Simulation summary

B11 TiCu (ε_biax = -3% in the (110) plane) was studied in GGA-PBEsol, where its density of states within about 0.2 eV of the Fermi energy equals 0.566 states/eV per atom, its ⟨vF⟩ equals 4.048 10⁵ m/s, its elastic strain energy equals 24.18 meV/atom and its mean in-plane stress σ∥ (positive = tensile) equals -10.21 GPa.